compound & symmetry & case & theory & remark & result \\
\hline
gas-phase dissociation MeCH=NH⁺ → HCNH⁺ + CH3 & - & parent molecule: ethanimine & ωB97M-V//ωB97X-D3(BJ) & not checked against measurements & D(0 K) 1.49 eV \\
amorphous oxide of In and Ga in the atomic ratio 1:2 & - & O atom (neighbours Ga at 1.89 Å (which has 5 O), Ga at 2.07 Å (5 O), In at 2.09 Å (5 O), In at 2.22 Å (6 O); 3.97 Å from the defect) at an O vacancy (charge +2; the missing O was bonded to 2 In and 1 Ga; nearest metals Ga at 2.1 Å, In at 2.4 Å, In at 2.7 Å, Ga at 3.0 Å and Ga at 3.4 Å) & HSE06 on r²SCAN geometries & such values missed their lab check; a learned potential made the glass & electric quadrupole coupling constant C_Q of the O-17 nucleus 2.06 MHz; EFG asymmetry parameter η 0.53 \\
LuNi & #62 & structure optimized with r2SCAN, axes chosen so that a > c > b & LAK & - & specific Sharvin conductance, (001) plane 0.382 ×10¹⁵ S/m²; specific Sharvin conductance, (100) plane 0.558 ×10¹⁵ S/m²; specific Sharvin conductance, (010) plane 0.640 ×10¹⁵ S/m²; specific Sharvin conductance, (110) plane 0.662 ×10¹⁵ S/m²; specific Sharvin conductance, (101) plane 0.461 ×10¹⁵ S/m²; specific Sharvin conductance, (011) plane 0.556 ×10¹⁵ S/m² \\
bixbyite In2O3(111) ALD starting surface with 3.4 bridging hydroxyls (OH) per nm² & - & reaction O-H* + Hf(NMe2)4 → O-Hf(NMe2)3* + HNMe2 (first ligand exchange), in-plane supercell area 1.78 nm² & transition-state theory on rev-vdW-DF2//r²SCAN+rVV10 & r2SCAN+rVV10 missed its lab check on barriers; a barrierless path may exist; a lower path may exist; the products lie above the transition state & log10[k(100 °C)/s⁻¹], starting from the adsorbed state 11.9; log10[k(200 °C)/s⁻¹], starting from the adsorbed state 12.1 \\
zincblende SiGe & - & substitutional mercury impurity at the silicon site (Hg_Si), ordered alloy, total magnetic moment 3 μB for q = +1 and 2 μB for q = 0 & HISS & the spin is unsure & generalised configuration coordinate offset ΔQ between the +1 and 0 charge states 2.14 amu^½ Å; maximum displacement of any atom between the q = +1 and q = 0 geometries 0.09 angstrom \\
the reaction cyclo[C(CH2)CHCHCHCH]* → cyclo[C(CH)CHCHCHCH]* + H* on Ni-terminated δ-Ni2Si(100) (axes b < a < c) & - & - & rev-vdW-DF2 & - & transition-state C–H bond length for the bond being broken 2.07 angstrom; magnitude of the TS imaginary frequency with the slab atoms held fixed 286 cm^-1; q_Bader(ads) at the TS -0.55 e; zero-point energy correction to the forward activation energy -0.16 eV \\
gas-phase dissociative ionization e⁻ + ZnMe(NMe2) → Zn(NMe2) + CH3⁺ + 2 e⁻ & - & - & PBE0-D3(BJ)//ωB97X-D3(BJ) & not checked against measurements & thermochemical reaction threshold ΔE(0 K) 13.13 eV \\
hydrogen-terminated silicon (110) with one Si-H bond per top-layer atom & - & etch step (*Si)(*SiH)2Si(OH) + H2O(g) + H2O(g) → (*SiH)2Si(OH)2 + *SiH + H2O(g) (H2O breaking the Si-Si back bond, with a second H2O as the proton's relay), A_cell = 1.25 nm² & transition-state theory on HSE06-D3(BJ)//r²SCAN+rVV10 with a ωB97M-V cluster correction & r2SCAN+rVV10 missed its lab check on barriers; a higher saddle may lie on the way & log base 10 of the per-second reaction rate constant of the adsorbed species at 25 °C -17.0; log base 10 of the per-second reaction rate constant of the adsorbed species at 250 °C -5.1; log base 10 of the per-second reaction rate constant of the adsorbed species at 600 °C 1.1 \\